{"formula": "Al2SbAs", "sg": "P-4m2", "case": "Pb on Al's site, an ordered alloy", "xc": "r2SCAN+rVV10 with HSE06 band edges", "remark": "this method missed its lab check on levels", "ZPL energy for hole capture by the 0 charge state [eV]": 1.01, "d_FC (hole capture, initial charge state 0) [eV]": 0.22, "mean phonon energy ħω for hole capture at q = 0 [meV]": 23, "lower limit of the Huang-Rhys parameter for hole capture at q = 0": 9.5, "classical barrier ΔE_b for non-radiative hole capture in the 0 charge state [eV]": 0.72, "emission FWHM at 300 K for hole capture in charge state 0 [eV]": 0.26}
{"formula": "InAl7N8", "sg": "Cm", "case": "interstitial Mn, an ordered alloy", "xc": "DD-RSH-CAM", "remark": "a lower state may be missing; this method missed its lab check on levels", "ZPL of the conduction-band-to-defect transition (initial charge state +3) [eV]": 4.86, "reorganization energy for electron capture by the q = +3 defect [eV]": 0.92, "average phonon energy for electron capture in charge state +3 [meV]": 79, "Huang–Rhys factor S (lower bound, electron capture, q = +3)": 11.6, "classical barrier for electron capture by multiphonon emission at a center of charge +3 [eV]": 4.24, "vertical emission energy for radiative electron capture by the +3 state [eV]": 3.95}
{"formula": "YAl3N4", "sg": "Cm", "case": "Ag on Y's site, an ordered alloy", "xc": "HSE06", "ZPL energy for hole capture by the -2 charge state [eV]": 2.11, "d_FC (hole capture, initial charge state -2) [eV]": 0.56, "mean phonon energy ħω for hole capture at q = -2 [meV]": 73, "lower limit of the Huang-Rhys parameter for hole capture at q = -2": 7.6, "classical barrier ΔE_b for non-radiative hole capture in the -2 charge state [eV]": 1.08, "PL peak position for radiative hole capture by the -2 charge state [eV]": 1.55}
{"formula": "Al8SbAs7", "sg": "F-43m", "case": "interstitial Mo, an ordered alloy", "xc": "r2SCAN with HSE06 band edges", "remark": "a lower state may be missing", "ZPL energy for hole capture by the 0 charge state [eV]": 0.97, "d_FC (hole capture, initial charge state 0) [eV]": 0.16, "mean phonon energy ħω for hole capture at q = 0 [meV]": 38, "lower limit of the Huang-Rhys parameter for hole capture at q = 0": 4.2, "classical barrier ΔE_b for non-radiative hole capture in the 0 charge state [eV]": 1.03, "emission FWHM at 300 K for hole capture in charge state 0 [eV]": 0.23}